| compound | symmetry | functional | result |
|---|---|---|---|
| CaMgIrSn | Cmc21 | DFT (r2SCAN) | L* (CIELAB colour) 73; a* 4; CIE 1976 b* coordinate 5; colour coordinate C* (CIELAB) 6 |
| LaPdAs | P63/mmc | DFT (r2SCAN) | optical absorption per unit volume of a small spherical particle in water between 400 and 700 nm 13 μm²/μm³; optical absorption per unit volume of a small spherical particle in water between 700 and 1350 nm 1.6 μm²/μm³ |
| BaPb2Br6 | P-31m | r2SCAN+rVV10 | average electron effective mass 0.60 m_0 |
| SrLa3Co2Ti2O12 | C222 | r2SCAN+U | largest sphere-integrated spin magnetic moment 2.82 μ_B; E(best non-AM order) − E(best AM order) -5.8 meV per magnetic atom |